Calculated properties

Crystal & Symmetry & System & Method & Remark & Result \\
\hline
4H-silicon carbide & - & Se$_{\mathrm{C}}$, ground-state configuration in each charge state & HSE06 hybrid DFT & not checked against measurements & Ω$_{rel}$ at q = 0 14.6 Å^3; strain derivative of the formation energy in charge state 0 under tensile biaxial strain in the (001) plane -408 meV/%; strain derivative of the defect formation energy for uniaxial stress along [100] (tensile strain positive), charge state 0, minimum over defect orientations -175 meV/%; dE_f/dε for uniaxial stress ∥ [100] (ε > 0 in tension, q = 0, max. over orientations) -134 meV/% \\
HfO2 & Pca21 & C on O's site next to C on O's site, in its lowest form at each charge & r2SCAN meta-GGA & not checked against measurements & relaxation volume ΔV$_{rel}$ of the +2 charge state, Fermi energy at the valence band edge 8.5 Å^3; relaxation volume for q = +2, E$_F$ at the CBM 12.0 Å^3; linear strain dependence of the formation energy under in-plane biaxial tension on (001), defect charge +2, Fermi level pinned at the valence band edge -322 meV/%; slope of defect formation energy vs. tensile strain, uniaxial stress along [100], charge +2, Fermi level at the valence band edge -131 meV/% \\